Calculated properties

At the rVV10 level, C16H22Br6F2P2Sn (space group No. 2) shows a heat of formation of -0.35 eV atom⁻¹.

According to DFT (LDA), C8H7SbTe2 (space group No. 4) (remark: doubtful: it includes the strain energy of another functional's geometry) has a heat of formation of 0.28 eV atom⁻¹.

According to DFT-PBEsol, Al2TaNbO8 (space group P2) has a heat of formation of -2.98 eV atom⁻¹.

According to rMS-RPBEl, Al1 Co4 U1 (space group No. 216) has a heat of formation of -0.17 eV atom⁻¹.

According to MACE-MPA-0 (machine-learned potential), ordered YAs0.5Sb0.5 (space group No. 156) has a heat of formation of -1.29 eV atom⁻¹.

At the RPA@PBEsol level, B3 Cr2 (space group No. 63) (remark: doubtful: it includes the strain energy of another functional's geometry) shows a heat of formation of -0.40 eV atom⁻¹.

At the rSCAN level, Ga2GeTe4 (space group I-4m2) (remark: doubtful: it includes the strain energy of another functional's geometry) shows a heat of formation of -0.06 eV atom⁻¹.

At the MACE-MPA-0 (machine-learned potential) level, ordered Mg0.5Cd0.5 (space group No. 166) shows a heat of formation of -0.06 eV atom⁻¹. Measurements on MgCd (B19, Pmma) find a formation enthalpy of -16 kJ/mol.

At the DFT-HSE06 level, Pt1 S6 Sn1 Zr1 (space group No. 156) (remark: doubtful: it includes the strain energy of another functional's geometry) shows a heat of formation of -0.84 eV atom⁻¹.

At the DFT-r2SCAN level, Co2 In1 Y2 (space group No. 71) shows a heat of formation of -0.29 eV atom⁻¹.

At the DFT-r2SCAN level, Cl6 Cu1 Mn1 Rb2 (space group No. 164) shows a heat of formation of -1.61 eV atom⁻¹.

According to DFT (LDA), S4 Sn2 Te2 Zr1 (space group No. 164) (remark: doubtful: it includes the strain energy of another functional's geometry) has a heat of formation of -0.74 eV atom⁻¹.

According to DFT-PBEsol, Au1 Bi2 K5 (space group No. 166) has a heat of formation of -0.40 eV atom⁻¹.

At the DFT-PBEsol level, O6 Sn2 Ta1 Ti1 (space group No. 225) shows a heat of formation of -2.21 eV atom⁻¹.

According to DFT-PBEsol, C3 La2 Mo2 (space group No. 12) has a heat of formation of -0.23 eV atom⁻¹.

According to DFT-PBEsol, Co2 Ni1 Sc4 Zn1 (space group No. 166) has a heat of formation of -0.38 eV atom⁻¹.